{"compound": "amorphous ternary oxide containing indium and zinc in a mole ratio of 2 to 1", "system": "O atom (neighbours In at 2.05 Å (which has 4 O), In at 2.16 Å (6 O), In at 2.38 Å (6 O), In at 2.41 Å (6 O); 1.82 Å from the defect) at an O vacancy (charge +2; the missing O was bonded to 3 In; nearest metals In at 2.2 Å, In at 2.4 Å, In at 2.6 Å, In at 3.2 Å and Zn at 3.3 Å), 1 eV line broadening, absolute energy scale set by the measured peak of ZnO", "method": "r²SCAN with a full core hole", "remark": "such values missed their lab check; a learned potential made the glass", "photon energy at which the O K-edge absorption cross section first reaches 0.25 Mb [eV]": 531.18, "normalized first moment of the O K-edge XAS spectrum over 528–548 eV [eV]": 538.12, "O K-edge NEXAFS peak position (1st of 2) [eV]": 533.5, "position of the 2nd of 2 oxygen K-edge absorption peaks [eV]": 537.3}
{"compound": "amorphous Ga-Zn oxide (Ga:Zn = 1:1)", "system": "O atom (bonded to 1 Ga and 3 Zn at 1.89 to 2.02 Å), defect-free, quenched sample 8", "method": "HSE06 on r²SCAN geometries", "remark": "such values missed their lab check; a learned potential made the glass", "¹⁷O quadrupolar coupling constant C_Q [MHz]": -2.69}
{"compound": "beta-Ga2O3", "system": "Be_Ga-Zn_Ga associate, ground-state configuration in each charge state", "method": "r²SCAN", "remark": "not checked against measurements", "relaxation volume of the defect with charge 0 [Å^3]": 0.4, "rate of change of formation energy with (001) in-plane biaxial tensile strain at charge 0 [meV/%]": -33, "dE_f/dε (uniaxial stress ∥ [100], tensile ε > 0, q = 0) [meV/%]": -20}
{"compound": "single Rh atom adsorbed on Ag(100)", "method": "PBEsol", "remark": "the same calculation in r2SCAN+rVV10 missed its lab check on barriers", "adatom migration barrier for hopping in the most favorable direction [eV]": 1.107, "energy barrier for the exchange mechanism with a surface atom [eV]": 0.546}
{"compound": "bare monoclinic HfO2(001)", "system": "F atom (bonded to N, and to Hf of the surface) of intact adsorbed NF3, coverage 0.95 per nm²", "method": "r²SCAN ΔSCF on r²SCAN+rVV10 geometries", "remark": "not checked against measurements; the surface is metastable, as it has a lower form; at best metastable, as a reacted form is lower", "F 1s CLS in the initial-state approximation, relative to F bonded to N in isolated NF3 molecules [eV]": 0.86}
{"compound": "diffusion of the pair of substitutional B and a vacancy on Si sites along the Σ11 (113)[1-10] symmetric tilt grain boundary in fluorite CoSi2", "method": "PBEsol", "remark": "not checked against measurements", "point-defect segregation energy from bulk CoSi2 (negative if exothermic) [eV]": -2.30}
{"compound": "ZrSiO4", "space_group": "I41/amd", "system": "Al on Si's site, charge +1, spin 1, about C2 symmetry, nucleus: Zr with 8 O at 2.06 to 2.30 Å, 2.22 Å from the atom with the most spin, mean of 2 alike", "method": "r²SCAN on HSE06 geometries", "remark": "a lower, rearranged state exists; the isotropic part is numerically unsure by about 3 MHz; the isotropic part lacks core polarization; in a test radical the isotropic part was over 25% off the all-electron value", "isotropic ⁹¹Zr HFCC [MHz]": 3.74}
{"compound": "clean anatase TiO2(101) surface", "system": "etch step CF3I(g) → CF3 (on 1 O and 1 Ti) + I (on 1 Ti) (CF3I breaking its C-I bond), 1.16 nm² surface cell", "method": "r²SCAN+rVV10", "scissile I–C bond length in the transition structure [Å]": 2.98, "lower bound for the imaginary wavenumber at the transition state [cm⁻¹]": 311}
{"compound": "TaSi2", "space_group": "No. 180", "system": "vacancy-mediated migration of rhodium, substitutional on the Si site, paired with V_Si", "method": "PBEsol on r²SCAN geometries", "remark": "the same calculation in r2SCAN missed its lab check", "activation energy for diffusion with a frozen-in vacancy concentration [eV]": 0.70}
{"compound": "O(2×1)/W(110) with threefold-hollow adsorption at θ_O = 0.5", "system": "O atom (in CH3O; bonded to C, and to 3 W of the surface) of the adsorbed product of the step MeOH → OMe* + H* (MeOH dissociates at a bond to H), adsorption density 0.88 nm⁻²", "method": "r²SCAN+rVV10", "remark": "the product may have lower forms", "O–C bond length [Å]": 1.45, "length of the shortest bond from oxygen to surface tungsten [Å]": 2.08, "maximum O–W bond distance to the substrate [Å]": 2.25, "height h above the top non-H atom of the adsorbate-free slab [Å]": 0.3}
{"compound": "otherwise clean GaAs(001) surface in its c(4×4)α reconstruction", "system": "reaction C(CH3)3* → H* + CH2C(CH3)2(g) (β-hydride elimination; the group's β H atom goes to a surface Ga atom that is two bonds from its site) at the two atoms of one dimer (Ga-C(CH3)3 and bare As), middle dimer of the dimer group, 1.28 nm² slab cell", "method": "r²SCAN+rVV10", "remark": "not checked against measurements", "E_rxn to fully separated products [eV]": 1.70, "reaction energy ΔE before by-product desorption, products adsorbed [eV]": 0.63, "desorption energy of the gaseous product [eV]": 1.07}
{"compound": "O-vacancy defect near the interface of an amorphous La2O3 film on amorphous SiO2", "system": "site in the amorphous La2O3 film, 4.9 Å off interface 1, CN = 4 (La)", "method": "HSE06", "remark": "one site in one model; the glass itself may hold the carrier; includes a wider rearrangement of the stack; not converged with the cell's size; a lower structure may be missing; this method missed its lab check; includes rebonding", "vertical transition level relative to the a-La2O3 valence band maximum, q = +2 → +1 [eV]": 4.53, "relaxation energy after the vertical transition from charge +2 to +1 [eV]": 0.78, "vertical transition level relative to the a-La2O3 valence band maximum, q = +1 → +2 [eV]": 2.87, "relaxation energy after the vertical transition from charge +1 to +2 [eV]": 0.88, "ΔQ between the relaxed geometries of charge states +2 and +1 [amu^½ Å]": 6.8}
{"compound": "Ga7AlAs8", "space_group": "No. 216", "system": "Ba_Ga defect, site 24g of an ordered alloy, 4 As neighbours, ⟨d⟩ = 2.46 Å", "method": "r²SCAN with HSE06 band edges", "remark": "such peaks were too low in GaN; this method missed its lab check on levels", "emission peak energy for radiative electron capture in charge state 0 [eV]": 0.44}
{"compound": "the gas-phase protolysis Zr(OH)F3 + H2O → Zr(OH)2F2 + HF", "method": "transition-state theory with Eckart tunneling on PBE0-D3(BJ)//ωB97X-D3(BJ)", "remark": "the same calculation in ωB97M-V missed its lab check on rates", "log₁₀ of the rate coefficient in cm³ molecule⁻¹ s⁻¹ at 100 °C in the high-pressure limit": -15.7, "log₁₀ of the rate coefficient in cm³ molecule⁻¹ s⁻¹ at 200 °C in the high-pressure limit": -14.5, "log₁₀ of the rate coefficient in cm³ molecule⁻¹ s⁻¹ at 300 °C in the high-pressure limit": -14.0, "log₁₀ of the rate coefficient in cm³ molecule⁻¹ s⁻¹ at 400 °C in the high-pressure limit": -13.7}
{"compound": "amorphous oxide with a metal composition of In:Ga:Zn = 1:3:2", "system": "O atom (bonded to 1 Ga and 2 Zn; 3.01 Å from the defect) at interstitial H (charge +1; as a hydroxyl; nearest metals Zn at 2.4 Å, In at 2.5 Å, Zn at 2.6 Å, Ga at 2.8 Å and Zn at 3.5 Å)", "method": "LAK on r²SCAN geometries", "remark": "such values missed their lab check; a learned potential made the glass", "¹⁷O quadrupolar coupling constant C_Q [MHz]": 4.35}
{"compound": "w-AlN", "system": "Au_Al defect, net magnetization 2 μB (q = 0), 1 μB (q = -1)", "method": "r²SCAN", "remark": "this method missed its lab check", "(−1/0) thermodynamic transition level above the valence band edge [eV]": 1.58, "(−1/0) thermodynamic transition level below the conduction band edge [eV]": 3.33}